Computed values

r²SCAN run on CdHg2Li (Cmcm, orthorhombic) finished: volume = 20.3 Å^3/atom
r²SCAN+rVV10 run on Cd2CaSb2 (P-3m1, trigonal) finished: E_form = -0.58 eV per atom
r²SCAN+rVV10 run on Ca2Tl6N (P-3m1) finished: theoretical electronic band gap = 0.00 eV
r²SCAN run on LuMoC2 (Pnma) finished: magnetic moment per atom = 0.00 μB/atom